{"compound": "polar Pca2_1 Hf0.5Zr0.5O2(111) slab between the (0001) faces of two ruthenium electrodes shorted together", "system": "6 cation planes thick, ordered alloy, hcp Ru strained to fit the film, abrupt single-domain model, polarization counted from cubic fluorite, with Ta in place of all the outermost cations and 1/2 O added for each outermost cation at its top interface", "method": "RPBE on r2SCAN+rVV10 geometries", "remark": "not checked against measurements; such voltages were far off in lab checks, mostly with the wrong sign", "built-in potential Vbi (n-type Schottky barrier at the top electrode minus that at the bottom, at D = 0) [V]": -0.54}